Computed values

compound, space group, system, theory, remark, result
Sr4Ir4Ga2SiGe, I4mm, -, DFT-PBEsol, -, volume per atom 22.5 Å3/atom
Pt3SSe5, P31m, "+1.5% uniaxial strain along [11-20], other dimensions held", r2SCAN+D3(BJ), -, "strain energy per atom 2.584 meV atom⁻¹; σ (uniaxial, tension positive) 2.715 GPa"
In7As4Sb3, R3, -, DFT (LDA), -, calculated band gap Eg 0.00 eV
SrAg4Zn, P-6m2, +3% biaxial strain in the (0001) plane, DFT-HSE06, -, DOS within ~0.2 eV of EF 0.376 states/eV per atom; strain energy per atom 8.993 meV atom⁻¹; ⟨σ∥⟩ (tension positive) 1.970 GPa
Nb5MoPt4, P4/mmm, -, DFT-r2SCAN, -, volume per atom 16.8 Å3/atom
Ru2Pt2Ni5, C2/m, -, DFT-r2SCAN, -, net magnetic moment μ 0.60 Bohr magnetons per atom
Cu2ZrSe2Te, Imm2, -, r2SCAN+rVV10, doubtful, hole effective mass mh* harmonically averaged over directions 0.695 m_0
PbMn2Cl6, P-31m, -, PBEsol+DMFT, -, maximum PM-phase persistent d-shell moment 4.850 μ_B; largest equal-time local magnetic moment of any d shell 4.865 μ_B